Task: estimate the r2SCAN+rVV10 result for a surface Sn atom (bonded to 5 O, and to O of the adsorbate; 2.0 Å below the adsorbate-free surface's top heavy atom) beside the adsorbed product of the step OH* + CF3COOH → O2CCF3* + H2O on hydroxylated rutile SnO2(110) (OH_t 4.7 nm⁻², OH_br 4.7 nm⁻²) (θ = 0.78 nm⁻²) (remark: the product may have lower forms).
Answer: shortest Sn–O bond length 2.05 Å, Sn-O bond length (max) 2.07 Å and tin–oxygen bond distance to the adsorbate 2.08 Å